When Ni3Sn8 in P4/mmm is calculated with r²SCAN, the density ρ is 7.82 g/cm³, the atomization energy per atom is 3.72 eV per atom and the density of states at the Fermi level is 0.34 per eV per atom.
We ran HSE on tetragonal S4 Si1 Zn2 in I$\bar{4}$2m and found that its computed smallest direct gap is 4.38 eV.
When the (010) face of monoclinic Cr3 Nb9 S16 in P2$_{1}$ is calculated with r²SCAN (remark: on the CrNb side of (010), with the saddle 0.22 eV below the gas), the activation barrier E$_{a}$ for dissociative adsorption of CH$_{4}$(g) calculated with the r2SCAN functional is 0.00 eV.
We ran r²SCAN on orthorhombic Ag1 C1 O3 in Cmcm and found that its density ρ is 4.08 g/cm³, its energy relative to the most stable decomposition products is 32 meV per atom and its atomization energy per atom is 4.67 eV per atom.
When tetragonal Al1 As4 Ga1 Si1 Zn1 in P$\bar{4}$2$_{1}$m is calculated with HSE, the computed VBM–CBM gap is 1.90 eV.
We ran r²SCAN on CaScGe in P4/nmm and found that its maximum local magnetic moment is 0.47 Bohr magnetons, its J$_{s}$ is 0.16 T, its magnitude of the spin polarization at the Fermi level is 98 % and its FM stabilisation energy against the most favourable competing order is 5 meV per magnetic atom.
We ran HSE on trigonal Ge1 O4 Ti1 in P3$_{1}$21 and found that its formation energy per atom is -2.41 eV per atom.
We ran r²SCAN on the (112) face of tetragonal Cu1 Ni3 in I4/mmm and found that its r2SCAN-calculated oxygen adsorption energy ΔE_O is -0.05 eV.